First-principles data

Task: estimate the r2SCAN result for an O atom (bonded to 2 In and 2 Zn; 2.98 Å from the defect) at an O vacancy holding two H (charge 0; as two H on metals; the missing O was bonded to 2 In, 1 Ga and 1 Zn; nearest metals Zn at 2.0 Å, Ga at 2.4 Å, In at 2.5 Å, In at 2.5 Å and Ga at 3.3 Å) in underdense amorphous InGaZnO₄ of density 4.75 g/cm³ (remark: such values missed their lab check; a learned potential made the glass).
Answer: nuclear quadrupole coupling constant C_Q of ¹⁷O 3.01 MHz and quadrupolar asymmetry 0.38